Computed values

compound & space group & system & functional & remark & result \\
\hline
am-InGaZnO$_{4}$ & - & O atom (neighbours Zn at 1.95 Å (which has 3 O), Zn at 1.98 Å (4 O), In at 2.15 Å (6 O), In at 2.34 Å (6 O); 2.83 Å from the defect) at an O vacancy holding one H (charge 0; as H on metal; the missing O was bonded to 1 In, 1 Ga and 1 Zn; nearest metals In at 1.9 Å, Zn at 2.0 Å, Ga at 2.3 Å, In at 2.8 Å and In at 3.5 Å) & HSE06 on r2SCAN geometries & a learned potential made the glass; it may ionize in a larger cell; this form is never the stable one in HSE06 & spin-up minus spin-down s-electron count in the atomic PAW sphere 0.006 electrons; spin-up minus spin-down p occupancy of the atom's PAW sphere 0.046 electrons \\
Ce(C$_{2}$HO$_{4}$)(H$_{2}$O)$_{7}$²⁺ (aq) & - & capped square antiprismatic, doublet, ligand bound by 2 carboxyl O, protonated at carboxyl O; ligand, in any protonation state: oxalate & B3LYP-D4/C-PCM with no outer waters & - & highest vibrational wavenumber in the harmonic approximation 3841 cm-1 \\
monoclinic (P21/c) HfO2 with Ni on 3.12% of the cation sites and compensating vacancies on 1.56% of the O sites & - & stress-free, one quasi-random Hf31NiO63 cell & r2SCAN+rVV10 & - & CN_eff(Ni) 5.2; average bond length of Ni 2.083 Å; CN_eff(Hf) 6.7; average bond length of Hf 2.122 Å; CN_eff(O) 3.4; average bond length of O 2.122 Å \\
reaction Al(C2H5)2(dmap)* → Al(C2H5)2* + dmap* on Al/Ni-terminated NiAl(110) & - & dmap: 1-dimethylamino-2-propoxide & r2SCAN+rVV10//rev-vdW-DF2 & this method puts whole depositions too far uphill & reaction energy with each species adsorbed separately 0.46 eV \\
SiCl(a) → Cl(a) + Si(a) dissociation step on the Mo(321) facet & - & - & harmonic transition-state theory on optB88-vdW//rev-vdW-DF2 & the same calculation in rev-vdW-DF2 missed its lab check on barriers; the saddle is mainly another motion than the bond's breaking & log10 of the rate constant of the forward reaction in s⁻¹ at 200 °C 11.9; log10 of the rate constant of the forward reaction in s⁻¹ at 300 °C 12.0; log10 of the rate constant of the forward reaction in s⁻¹ at 400 °C 12.0; log10 of the reverse rate coefficient in s⁻¹ per surface site at 300 °C, for unit coverages of the reacting species 0.2 \\
α-quartz SiO$_{2}$ & #154 & substitutional Y impurity at the Si site, lowest-energy structure taken separately for each charge & HSE06 & not checked against measurements & V$_{rel}$ (q = 0) 21.2 Å³ \\
initially clean rutile TiO$_{2}$(110) with 5.2 adsorbed HF molecules per nm² & - & reaction HF(g) → HF(surface, split or whole), A = 1.15 nm² per surface cell & RPBE//r2SCAN+rVV10 & not checked against measurements; a rebuilt layer, which a real surface needn't reach; sensitive to the slab's thickness & mean energy of reaction for building up this coverage from zero -0.84 eV; average reaction energy from 3.5 per nm² to this coverage -0.66 eV \\
Zr at the coincidence interface of Cu(111) with O-terminated α-quartz SiO2(0001) & - & substituting for Cu 0.5 Å from the interface plane, towards the SiO2, one solute atom per 0.66 nm², matched at 4:1 surface cells, rotated by 0°, SiO2 strained by 2.8% and 2.8% & r²SCAN & not checked against measurements; an idealized interface, with no sites tried inside the SiO2; the solute relaxes over 1 Å off that site & segregation energy relative to a substitutional site in bulk Cu (negative = favorable segregation) -3.31 eV \\
aqueous cleavage of the Si-O bond of Si(OH)2-O in the ring Si(OH)2O(SiH2O)4 (a cluster model of SiO2) by F⁻ & - & plus 3 explicit H2O, etchant conc. 1 M, proceeding associatively & LC-ωPBE-D3(BJ)/SMD//B3LYP-D4 & this method missed its lab check & ΔG(separated reactants → reactant complex) at 25 °C 15.1 kJ/mol; free energy of the Si–F bond-forming transition state TS1 relative to the isolated reactants at 25 °C 31.1 kJ/mol; ΔG(separated reactants → intermediate adduct) at 25 °C 20.6 kJ/mol; Gibbs free energy of TS2 (Si–O bond cleavage) relative to the separated reactants at 25 °C 65.4 kJ/mol; ΔG$_{PC}$ relative to isolated reactants (T = 25 °C) 33.9 kJ/mol \\
diamond (C) & - & interstitial H adjacent to interstitial C, charge 0, spin 1/2, about Cs symmetry, nucleus: C with 4 C at 1.42 to 1.61 Å, 1.42 Å from the atom with the most spin & PBEsol on HSE06 geometries & - & carbon-13 contact hyperfine coupling -19.0 MHz; dipolar ¹³C hyperfine coupling constant T (A∥ = a$_{iso}$ + 2T) -1.54 MHz; Voronoi spin population of the atom 0.006 electrons \\
gas-phase reaction NbF4(NEtMe) → NbF4 + NEtMe & - & - & PBE0-D3(BJ) & not checked against measurements & bond dissociation enthalpy at 298 K 289.4 kJ/mol; ΔS$_{rxn}$ at 298 K and 1 bar 186 J/(mol K) \\
In-Ga-Zn oxide (amorphous, 1:1:2 metal atomic ratio) & - & In atom (bonded to 6 O at 2.09 to 2.27 Å), quenched, defect-free, sample ID 1 & r²SCAN & such values missed their lab check, which had only other elements; a learned potential made the glass & ¹¹⁵In NQCC (C_Q) 211 MHz; electric field gradient asymmetry parameter 0.32 \\
cubic Y2O3 & Ia-3 & interstitial Au & G₀W₀@r2SCAN + r2SCAN relaxation energies & a lower state may be missing; spin-orbit coupling matters here, and is left out; less sure for a partly filled d or f shell; the carriers may be the host's own; an unsure finite-size correction; the host's gap may be too narrow; not converged with the cell's size; not checked against measurements & (+3/+1) defect level above the top of the valence band 1.12 eV \\
dissociative electron ionisation of an isolated HOCl molecule giving neutral OH, Cl⁺ and 2 outgoing electrons & - & - & CCSD(T)//ωB97X-D3(BJ) & not checked against measurements & thermochemical reaction threshold ΔE(0 K) 15.20 eV \\
the gas-phase dissociative ionization e⁻ + RhCl(PF3) → Rh(PF3) + Cl⁺ + 2 e⁻ & - & - & r2SCAN-D4//ωB97X-D3(BJ) & not checked against measurements; a ground state's spin is unsure & thermochemical reaction threshold ΔE(0 K) 16.42 eV \\
gas-phase reaction cyclo[C(CH3)(SiH3)CHCHCHCH] → cyclo[CH(CH3)CHCHCHCH] + SiH2 & - & - & optB88-vdW//PBE0-D3(BJ) & not checked against measurements & reaction enthalpy Δ$_{r}$H at T = 298 K 240.8 kJ/mol \\